Computed values

crystal & symmetry & case & method & Hill-averaged shear modulus G$_H$ [GPa] & polycrystalline Young's modulus (Hill) [GPa] & frequency of the highest optical mode at Γ in the computed cell [cm⁻¹] & energy relative to the ordered Pm structure [meV atom⁻¹] & VRH Poisson's ratio & polycrystalline longitudinal sound velocity [km/s] \\
\hline
Rb$_2$K$_2$Ag$_2$AsP & P1 & ordered P1 structure with 67% unlike-atom pairs & MACE-MPA-0 (machine-learned potential) & 9.43 & 24.48 & 281.3 & -0.396 & 0.297 & 2.929 \\